When the Fe-Co-Ni compound Fe<sub>14</sub>CoNi [Cmmm] (-1% biaxial strain parallel to (001)) is calculated with MACE-MPA-0 (machine-learned potential), the volume is 11.7 Å³ per atom.